Within DFT-PBEsol, rhombohedral Li1 Lu1 S2 (space group R3̄m) is found to have a lowest zone-center optical phonon frequency (negative if imaginary) of 157.2 cm^-1, a direction-averaged optical dielectric constant of 6.321, a lattice thermal conductivity (κxx + κyy + κzz)/3 at 300 K of 3.623 W/m·K, a κL perpendicular to c at 300 K of 4.773 W/m·K, a c-axis phonon thermal conductivity κph at T = 300 K of 1.323 W/m·K and a Tr(κL)/3 at 300 K with zero isotopic mass variance of 3.630 W/m·K.

Within MACE-MPA-0 (machine-learned potential), rhombohedral Ba1 La1 O6 Ru1 Sr1 (space group R3) (-1.5% axial strain in the [112̄0] direction) (remark: not the ground state) is found to have a lowest zone-center optical phonon frequency (negative if imaginary) of 67.00 cm^-1.

Within r2SCAN+D3(BJ), monoclinic Al4 Br1 I3 O4 (space group Cm) is found to have a lowest zone-center optical phonon frequency (negative if imaginary) of -54.87 cm^-1.

tetragonal Au2 Rh1 Sc1 (space group P4/mmm) (under uniaxial strain of +3% in the [110] direction, other dimensions fixed) was studied in PET-MAD-S 1.6 (machine-learned potential), where its lowest zone-center optical phonon frequency (negative if imaginary) equals 84.86 cm^-1.

Within DFT-PBEsol, hcp lithium (remark: doubtful) is found to have a lowest zone-center optical phonon frequency (negative if imaginary) of 95.63 cm^-1.

Ba4CaTe5 (space group I4/mmm) (on the lattice of Sr4CaTe5) was studied in DFT-HSE06, where its lowest zone-center optical phonon frequency (negative if imaginary) equals 23.94 cm^-1.

tetragonal Al2 Hf1 Ti1 (space group P4/mmm) ([001], [110] shear strain component = +3%) was studied in DFT-PBEsol, where its lowest zone-center optical phonon frequency (negative if imaginary) equals 207.5 cm^-1.

Within r2SCAN+D3(BJ)-ATM, NiAs-type magnesium telluride (space group P6₃/mmc) (ε_biax = +0.5% in the (0001) plane) is found to have a lowest zone-center optical phonon frequency (negative if imaginary) of 94.96 cm^-1, a direction-averaged optical dielectric constant of 7.599, a polarization-averaged long-wavelength refractive index of 2.757 and a birefringence (ne − no) of 0.008.

Within DFT-HSE06, anti-CdI2-type tantalum hemicarbide ([112̄0], [11̄00] shear strain component = +1.2%) is found to have a lowest zone-center optical phonon frequency (negative if imaginary) of 130.4 cm^-1.

Within DFT-PBEsol, tetragonal Pt8 Ti1 (space group I4/mmm) is found to have a lowest zone-center optical phonon frequency (negative if imaginary) of 96.09 cm^-1.

rhombohedral As1 Ga5 Sb4 (space group R3m) was studied in PET-OMAD-S (machine-learned potential), where its lowest zone-center optical phonon frequency (negative if imaginary) equals 31.67 cm^-1.

trigonal Al2 As1 Ga2 Sb3 (space group P3m1) (ε_biax = +2% in the (112̄0) plane) was studied in PET-MAD-S 1.6 (machine-learned potential), where its lowest zone-center optical phonon frequency (negative if imaginary) equals 42.91 cm^-1.

Within HSE06+D3, orthorhombic GeS₂ (germanium disulfide) (space group Ibam) (at the lattice parameters of SiS₂) is found to have a lowest zone-center optical phonon frequency (negative if imaginary) of 73.89 cm^-1.

Within GFN1-xTB (tight binding), orthorhombic As1 Ga2 In2 N3 (space group Pmm2) (+3.6% biaxial strain parallel to (010), zero out-of-plane strain) is found to have a lowest zone-center optical phonon frequency (negative if imaginary) of 34.38 cm^-1.

cubic Cu1 V3 (space group Pm3̄n) was studied in DFT (LDA) (remark: doubtful), where its lowest zone-center optical phonon frequency (negative if imaginary) equals 148.6 cm^-1.

Within DFT-r2SCAN, atokite (Pd₃Sn) (+1.5% biaxial strain parallel to (111), zero out-of-plane strain) is found to have a lowest zone-center optical phonon frequency (negative if imaginary) of 92.23 cm^-1.

Within DFT-r2SCAN, rhombohedral F6 Ni1 Sc1 (space group R3̄) is found to have a lowest zone-center optical phonon frequency (negative if imaginary) of 119.0 cm^-1.

Within DFT-PBEsol, monoclinic Ag1 Cs1 F5 (space group C2/m) (at the lattice parameters of FrAgF₅) is found to have a lowest zone-center optical phonon frequency (negative if imaginary) of 23.25 cm^-1.

cubic Ca1 O8 Sc4 Sr1 (space group F4̄3m) (ε_biax = +0.75% in the (110) plane) was studied in DFT-r2SCAN, where its lowest zone-center optical phonon frequency (negative if imaginary) equals 153.2 cm^-1.

Within rVV10, trigonal Bi2 In2 Se5 (space group P3̄m1) (ε_biax = -3% in the (0001) plane) is found to have a lowest zone-center optical phonon frequency (negative if imaginary) of -43.57 cm^-1.

tetragonal Ca1 Pd2 Y1 (space group P4/mmm) was studied in DFT-PBEsol, where its lowest zone-center optical phonon frequency (negative if imaginary) equals 89.96 cm^-1.

Within DFT-PBEsol, orthorhombic Pb4 Se1 Te3 (space group Pmmm) is found to have a lowest zone-center optical phonon frequency (negative if imaginary) of -36.18 cm^-1.

Within DFT-r2SCAN, orthorhombic YInO₃ (yttrium indium oxide) (space group Pnma) is found to have a lowest zone-center optical phonon frequency (negative if imaginary) of 46.16 cm^-1, a direction-averaged optical dielectric constant of 4.222 and a polarization-averaged long-wavelength refractive index of 2.055.

Zr5TaC2N4 (space group P-6m2) was studied in PET-OMAD-S (machine-learned potential), where its lowest zone-center optical phonon frequency (negative if imaginary) equals 72.78 cm^-1.

cubic Ge2 Zn1 (space group Fm3̄m) was studied in PET-OMat-S (machine-learned potential), where its lowest zone-center optical phonon frequency (negative if imaginary) equals 33.60 cm^-1.

Within DFT-r2SCAN, tetragonal Pt1 Ti3 Zn2 (space group P4mm) is found to have a lowest zone-center optical phonon frequency (negative if imaginary) of 102.5 cm^-1.

tetragonal Au1 Ni2 Y3 (space group P4/mmm) was studied in DFT-PBEsol, where its lowest zone-center optical phonon frequency (negative if imaginary) equals 51.64 cm^-1.

tetragonal TiAs (titanium arsenide) (space group P4/nmm) was studied in DFT-HSE06, where its lowest zone-center optical phonon frequency (negative if imaginary) equals 79.72 cm^-1.

cubic Ru1 W3 (space group Fm3̄m) was studied in DFT-PBEsol, where its lowest zone-center optical phonon frequency (negative if imaginary) equals 59.43 cm^-1.

Within r2SCAN+D3(BJ), orthorhombic Br1 Cl1 Lu1 Sc1 Te2 (space group Pmm2) is found to have a lowest zone-center optical phonon frequency (negative if imaginary) of 51.37 cm^-1.

Within DFT-PBEsol, tetragonal In1 Nb2 (space group I4/mmm) is found to have a lowest zone-center optical phonon frequency (negative if imaginary) of 157.7 cm^-1, a phonon contribution to the basal-plane electrical resistivity at 300 K of 25.16 μΩ cm, a phonon contribution to the c-axis resistivity at 300 K of 97.04 μΩ cm, an EPC constant λ of 0.464 and a conduction-electron mean free path at 300 K of 3.940 nm.

Pb3SnSe4 (space group R-3m) (-3% biaxial strain in the (0001) plane, other dimensions held) was studied in GFN1-xTB (tight binding), where its lowest zone-center optical phonon frequency (negative if imaginary) equals 53.50 cm^-1.